DFT results

[PBEsol on HSE06 geometries] hexagonal La2O3 (P-3m1), F on O's site next to Sr on La's site, charge +1, spin 1/2, on the O site with 6 La at a mean 2.73 Å, about C1 symmetry, nucleus: La with 7 O at 2.31 to 2.83 Å, 2.83 Å from the atom with the most spin (remark: a lower, rearranged state exists): spin density integrated over the atom's Voronoi cell = -0.003 electrons
[DD-PBE0 on HSE06 geometries] orthorhombic hafnium(IV) oxide (#29), F–F defect pair (FO–FO), charge -1, spin 1/2, on the O site with 3 Hf at a mean 2.10 Å and the O site with 4 Hf at a mean 2.18 Å, about C1 symmetry, nucleus: Hf with 5 O at 2.10 to 2.21 Å and 2 F at 2.12 to 2.20 Å, 3.44 Å from the atom with the most spin (remark: this charge is never the stable one; the electron may be partly the host's own): spin density integrated over the atom's Voronoi cell = 0.171 electrons
[PBEsol on HSE06 geometries] hafnium zirconate (#7), Mg–Ti defect pair (MgHf–TiHf), polar orthorhombic phase, Hf and Zr in alternate (001) planes, charge -1, spin 1/2, about C1 symmetry, nucleus: Ti with 7 O at 1.78 to 2.57 Å, part of the defect, 3.8 Å from the atom with the most spin (remark: this charge is never the stable one): spin density integrated over the atom's Voronoi cell = -0.001 electrons
[DFT-HSE06] HfSiO4 (I41/amd), P on Si's site next to P on Si's site, charge -1, spin 1/2, about C1 symmetry, nucleus: P with 4 O at 1.68 to 1.74 Å and 1 P at 2.23 Å, part of the defect and with the most spin (remark: this charge is never the stable one): spin density integrated over the atom's Voronoi cell = 0.453 electrons, s-orbital spin population in the atom's PAW sphere = 0.125 electrons, p contribution to the site's PAW-sphere spin magnetisation = 0.152 electrons, atomic d spin population ρd (PAW sphere) = 0.045 electrons
[PBEsol on HSE06 geometries] diamond cubic elemental silicon (#227), substitutional Au complexed with a vanadium interstitial, charge 0, spin 1, about C3v symmetry, nucleus: Si with 4 Si at 2.35 to 2.36 Å, 8.22 Å from the atom with the most spin, mean of 3 alike: spin density integrated over the atom's Voronoi cell = -0.008 electrons
[DD-PBE0 on HSE06 geometries] 4H-carborundum (#186), Au interstitial (Auᵢ), 4H polytype, charge +2, spin 1/2, about Cs symmetry, nucleus: Si with 4 C at 1.84 to 1.90 Å, 1 Au at 2.31 Å and 5 Si at 2.40 to 2.49 Å, part of the defect, 3.72 Å from the atom with the most spin: spin density integrated over the atom's Voronoi cell = 0.021 electrons
[r²SCAN on HSE06 geometries] C-type yttrium sesquioxide, Ca–Ge defect pair (CaY–GeY), charge +1, spin 1/2, on the Y site with 6 O at a mean 2.28 Å and the Y site with 6 O at a mean 2.28 Å, about C1 symmetry, nucleus: Y with 6 O at 2.20 to 2.46 Å, 2.23 Å from the atom with the most spin: spin density integrated over the atom's Voronoi cell = -0.013 electrons
[r²SCAN on HSE06 geometries] β-trisilicon tetranitride, Se replacing N (SeN), charge +2, spin 1/2, on the N site with 3 Si at a mean 1.73 Å, about C3h symmetry, nucleus: Se with 3 Si at 2.25 Å, part of the defect and with the most spin: spin density integrated over the atom's Voronoi cell = 0.493 electrons
[r²SCAN on HSE06 geometries] rutile tin(IV) oxide, Pt replacing Sn (PtSn), charge +1, spin 1/2, about D2h symmetry, nucleus: Sn with 6 O at 2.06 to 2.11 Å, 3.73 Å from the atom with the most spin, mean of 4 alike: spin density integrated over the atom's Voronoi cell = -0.001 electrons
[PBEsol on HSE06 geometries] bixbyite In2O3 (Ia-3), Mo on In's site next to interstitial F, charge 0, spin 1, on the In site with 6 O at a mean 2.19 Å, about C1 symmetry, nucleus: In with 6 O at 2.13 to 2.22 Å, 3.35 Å from the atom with the most spin: spin density integrated over the atom's Voronoi cell = 0.012 electrons
[PBEsol on HSE06 geometries] zinc-blende gallium monophosphide, Mg–vacancy defect pair (MgGa–VP), charge +1, spin 1/2, about C3v symmetry, nucleus: Ga with 4 P at 2.36 to 2.39 Å, 3.66 Å from the atom with the most spin, mean of 6 alike (remark: this charge is never the stable one): spin density integrated over the atom's Voronoi cell = 0.007 electrons
[DD-PBE0 on HSE06 geometries] wurtzite gallium mononitride, Fe–O defect pair (FeGa–ON), charge 0, spin 2, about Cs symmetry, nucleus: Fe with 3 N at 1.98 to 2.07 Å and 1 O at 2.20 Å, part of the defect and with the most spin: spin density integrated over the atom's Voronoi cell = 3.610 electrons